First-principles data

The Li_Ga–Mn_Ga pair in GaN (charge +1, spin 1/2, about Cs symmetry, nucleus: Ga with 4 N at 1.92 to 2.00 Å, 3.17 Å from the atom with the most spin, mean of 2 alike) was studied in PBEsol on HSE06 geometries (remark: the ground state is unsure; may not be the lowest state of this charge; may be spin-contaminated), where its ⁶⁹Ga quadrupolar coupling constant CQ equals 23.7 MHz and its spin-up minus spin-down electron count in the atom's Voronoi cell equals 0.013 electrons.